orthorhombic Cd₃ZnTe₃S (Pmm2), -1% uniaxial strain along [001] by HSE06 → lowest Γ-point phonon frequency excluding acoustic modes (imaginary reported as negative) 34.49 1/cm
orthorhombic La-Y-Bi compound La₃YBi₄ (Cmmm) by HSE06 → lowest Γ-point phonon frequency excluding acoustic modes (imaginary reported as negative) 48.19 1/cm
triclinic Ag₂Zn₂AlGaTe₆ (P1), at 6 GPa by r2SCAN → lowest Γ-point phonon frequency excluding acoustic modes (imaginary reported as negative) 18.33 1/cm
tetragonal AgCuPS₄ (I-4), -1.5% biaxial strain in the (001) plane by PET-OMAD-S (machine-learned potential) → lowest Γ-point phonon frequency excluding acoustic modes (imaginary reported as negative) 54.42 1/cm